SiBiTe3, Ge_Bi defect in a sheet, on 1 of 6 sublattice sites
functional: GGA-PBEsol
remark: doubtful
workfunction: 5.06 eV

tetragonal Mg2LaZn4(100) surface (I4/mmm, no. 139), 10.4 Å thick film
functional: HSE06
remark: doubtful
D(E) averaged from about 0.2 eV below to about 0.2 eV above E_F: 0.377 states/eV per atom